Simulation summary

With r²SCAN+SOC, we obtain for Zr substituting for Al (site 1 of 2) in D022 titanium trialuminide in I4/mmm (1-in-27 replacement) an average DOS within approximately ±0.4 eV of the Fermi level of 0.447 states/eV per atom.
With PBEsol, we obtain for Ag substituting for Ni (site 2 of 2) in Al₅Ni₄Ti in P4/mmm (1-in-16 replacement) an average DOS within approximately ±0.4 eV of the Fermi level of 0.496 states/eV per atom.
Calculations on Pb₂Sn₂TiTa₁₁ in C2 with r2SCAN yield an average DOS within approximately ±0.4 eV of the Fermi level of 0.935 states/eV per atom and an enthalpy of mixing ΔH_mix from the F4132 end members Ti₆SnPb and Ta₆SnPb of 4.653 meV per atom.
With PBEsol, we obtain for a neutral N vacancy (site 4 of 7) in Ga6Al2N7P in P3m1 (48-atom cell) an average DOS within approximately ±0.4 eV of the Fermi level of 0.107 states/eV per atom.
Calculations on Pd₇YSi₂ in I4/mmm with PBEsol yield an average DOS within approximately ±0.4 eV of the Fermi level of 0.300 states/eV per atom.
With HSE06, we obtain for Pb substituting for Sr (site 3 of 3) in Bi₃Sr₇O₂ in I4/mmm (1-in-14 replacement) an average DOS within approximately ±0.4 eV of the Fermi level of 0.220 states/eV per atom.
With r2SCAN, we obtain for Re substituting for W in WUC₂ in Pnma (x_Re = 12.5%) an average DOS within approximately ±0.4 eV of the Fermi level of 0.978 states/eV per atom.
With r²SCAN+SOC, we obtain for AgCsCl₃ in I4/mmm (remark: doubtful) an average DOS within approximately ±0.4 eV of the Fermi level of 0.229 states/eV per atom.